First-principles data

formula, symmetry, case, functional, result
tetragonal NaLi2PS4, I-4, "As substitutional on S, 1 in every 16 substituted", DFT (PBE), a-axis lattice constant 5.678 Å; lattice parameter c 11.15 Å; mean nearest-neighbor distance d_NN of the dopant site 2.275 Å; ΔV/V (per-atom volumes) 1.134 %
rhombohedral Li7BiO6, R3, -, DFT (PBEsol), a-axis lattice constant 5.625 Å; lattice parameter c 15.05 Å
In2SeS, R3m, "I substituting for S, 1 in 7", PBE+D3(BJ), a-axis lattice constant 4.023 Å; lattice parameter c 24.66 Å; mean dopant-site bond length (CN = 3) 2.994 Å; ΔV/V (per-atom volumes) 3.777 %
trigonal NiAl2, P-3m1, "Ge substitutional on Al, 1 in every 18 substituted", DFT (PBEsol), a-axis lattice constant 2.789 Å; lattice parameter c 6.028 Å; mean dopant-site bond length (CN = 3) 2.447 Å; ΔV/V (per-atom volumes) 0.156 %